Computed values

Task: estimate the HSE06 result for the (101) surface of ZnGa2SiAs4 (I-42m) (ending in half a plane of Zn over As, from the bulk band edges).
Answer: E_vac − E_CBM 3.46 eV

Task: estimate the r²SCAN result for a neutral La vacancy in LaRuSi (P4/nmm) (La-rich).
Answer: E_f (unrelaxed) 3.06 eV and change in net magnetisation 0.0 μ_B

Task: estimate the r²SCAN+rVV10 result for a statistically disordered mixed crystal of PtS1.514Se0.486 (P-3m1, trigonal).
Answer: E_mix 6.0 meV atom⁻¹, symmetric Margules parameter W 0.049 eV per shared site, D_calc 8.04 g/cm³ and excess volume relative to Vegard's law 0.8 %

Q: What does HSE06 give for Ho on Ag's site in K2AgSb3O9 (Pn-3) (remark: further charges may be stable; 4f levels left out)?
A: The trap level E_t − E_v (2+/+) is 2.71 eV, the trap depth E_c − E_t (2+/+) is 0.21 eV, the trap level E_t − E_v (+/0) is 2.86 eV and the donor ionization energy (+/0) is 0.05 eV.

Task: estimate the r²SCAN with HSE06 band edges result for interstitial O in Bi2SiO5 (Cmc21) (remark: further charges may be stable).
Answer: number of unpaired electrons (q = +3) 1, number of unpaired electrons (q = +2) 0.00, number of unpaired electrons (q = 0) 0.00, number of unpaired electrons (q = -1) 1 and number of unpaired electrons (q = -2) 0.00

Task: estimate the r²SCAN result for ScRuGe (P-62m, hexagonal).
Answer: atomic volume 16.1 Å3/atom

Task: estimate the r²SCAN+rVV10 with HSE06 band edges result for the point defect H_i in BaCu2GeSe4 (P3_121, trigonal) (at the defect's most favorable μ limit) (remark: further charges may be stable).
Answer: defect formation enthalpy with the Fermi energy at midgap 1.55 eV

Task: estimate the r²SCAN result for an isolated Mg impurity in iron disilicide (P4/mmm, tetragonal) (remark: it replaces Si; with a chemical potential of -0.09 eV for the replaced atom).
Answer: heat of solution ΔH_sol from the pure element 0.62 eV

Task: estimate the r²SCAN+rVV10 result for the (100) surface of pentahydroborite (CaB2O(OH)6·2H2O) (outermost layer a half-occupied layer of H, subsurface O, H, a half-occupied layer of H and H, from the bulk band edges).
Answer: E_vac − E_CBM 0.93 eV

Q: What does r²SCAN give for an Y2Mn2B2C(100) slab (C2/m, monoclinic) (outermost layer a half-occupied layer of C, subsurface Y)?
A: The vacuum work function is 3.05 eV.

Q: What does r²SCAN+rVV10 with HSE06 band edges give for the point defect Sn_Se in Zr3Sn2Se8 (C2/m, monoclinic) (Wyckoff position 4i (0.11, 0, 0.4)) (remark: further charges may be stable)?
A: The number of unpaired electrons (q = +4) is 0.00, the number of unpaired electrons (q = +3) is 1, the number of unpaired electrons (q = +1) is 1 and the number of unpaired electrons (q = -2) is 0.00.

Q: What does HSE06 give for a nearest-neighbor H_i–P_Si pair in β-silicon carbide?
A: The trap level E_t − E_v (2+/0) is 1.35 eV and the trap depth E_c − E_t (2+/0) is 0.88 eV.

Q: What does r²SCAN give for the (010) surface of alpha-PbO2-type SnO2 (Pbcn) (ending in 2 O over Sn)?
A: The outward displacement of the outermost O atoms relative to the slab centre is 0.05 Å.

Q: What does HSE06 give for the (130) surface of CaAlO(BO3) (Ccc2) (ending in O over Ca (out of CaB), B (out of CaB), O and 3 O, from the bulk band edges)?
A: The VBM depth below vacuum is 7.76 eV.

Task: estimate the HSE06 result for a statistically disordered mixed crystal of GaAs0.511Sb0.489 (F-43m, cubic).
Answer: energy separation between the VBM and the lowest conduction band at the L point 1.24 eV

Task: estimate the DD-RSH-CAM result for the point defect Cl_S in GeAsS (Pnna, orthorhombic) (remark: further charges may be stable).
Answer: trap level E_t − E_v (+/−) 1.87 eV and trap depth E_c − E_t (+/−) 0.95 eV